We ran HSE06 ΔSCF on r²SCAN+rVV10 geometries on a surface O atom (bonded to Si, and to Ga of the adsorbate; 0.3 Å below the adsorbate-free surface's top heavy atom) beside the adsorbed product of the step O-H* + GaMe3 → O-GaMe2* + CH4 on OH-terminated α-cristobalite SiO<sub>2</sub>(101) bearing 4.9 single Si–OH groups per square nanometer (adsorption density 0.61 nm⁻²) (remark: its lab check passed, but had no case like this; the product may have lower forms) and found that its E<sub>B</sub>(O 1s) (adsorbate-free surface E<sub>vac</sub> = 0, calibrated to one experimental line) is 536.36 eV and its O 1s core-level shift with respect to the substrate line is -1.59 eV.